Compound & Case & Functional & Remark & +6/+5 CTL referenced to the VBM of amorphous In2O3 [eV] \\
\hline
N_O-H complex near the a-HfO2/a-In2O3 interface & 0.6 angstroms inside the In2O3 (amorphous) from interface 1 & HISS & one site in one model; one charge is only metastable; the glass itself may hold the carrier; the passivant doesn't stay bonded at the defect; includes a wider rearrangement of the stack; an unsure charge correction; its depth differs with its charge; the same calculation in HSE06 missed its lab check & 3.02 \\